First-principles data

formula  system  method  mean length of the N-Ti bonds to the surface [Å]  mean Bader charge of a molecule's largest adsorbed fragment [e]  change in the cell's dipole moment from the uninhibited surface (positive if its positive end points outward) [e Å]
bare (100) face of TiN  inhibitor layer of imidazole (bound by imidazole → C3H3N2* + ½ H2), 1.78 nm² periodic slab, molecular surface concentration 0.6 nm⁻²  r2SCAN+rVV10  2.25  -0.74  -0.53